Computed values

crystal & space group & functional & result \\
\hline
Ca5Ge2Te2 & No. 64 & r2SCAN+rVV10 & electron occupation of the 5p subshell per tellurium atom 5.3; mean energy of the filled tellurium 5p states measured from the valence band edge -2.87 eV \\
lithium actinium ruthenium oxide (LiAc2RuO6) & No. 14 & r2SCAN & Ru–O nearest-neighbor distance 1.95 Å; Li–O nearest-neighbor distance 2.07 Å; Ac–O nearest-neighbor distance 2.54 Å \\
gadolinium carbide (Gd2C3) & No. 220 & r2SCAN & electron occupation of the 5d subshell per gadolinium atom 2.0; band center ε_5d − EF of occupied Gd states -3.38 eV; electron occupation of the 4f subshell per gadolinium atom 7.0; band center ε_4f − EF of occupied Gd states -5.11 eV; electron occupation of the 2p subshell per carbon atom 3.1; band center ε_2p − EF of occupied C states -4.87 eV \\
C14H8N2O8 & No. 2 & r2SCAN+rVV10 & effective mass of electrons along the crystallographic a axis 1.9 mₑ; effective mass of electrons (2° from the normal to the a–c plane) 11 mₑ \\